## CuAgZnSiS2Te2 (space group C2)
M06-SX results
remark: doubtful: it includes the strain energy of another functional's geometry
excess enthalpy over a mechanical mixture of Fmm2 Cu2ZnSiS2Te2 and Fmm2 Ag2ZnSiS2Te2: 5.174 meV per atom